Simulation summary

LaAsO4 (I41/amd) (temperature: 300) was studied in DFT-r2SCAN, where its lattice thermal conductivity in its best direction at 300 K by the Boltzmann equation in r2SCAN equals 11.66 W/(m K), its mean lattice thermal conductivity with one isotope of each element at 300 K by the Boltzmann equation in r2SCAN equals 9.22 W/(m K), its share of the heat-carrying phonons' scattering that is by four-phonon collisions at 300 K by the Boltzmann equation in r2SCAN equals 6.3 %, its free path beyond which half of the heat is carried at 300 K by the Boltzmann equation in r2SCAN equals 33.7 nm, its lattice thermal conductivity along a at 300 K by the Boltzmann equation in r2SCAN equals 7.99 W/(m K) and its lattice thermal conductivity along b at 300 K by the Boltzmann equation in r2SCAN equals 7.99 W/(m K).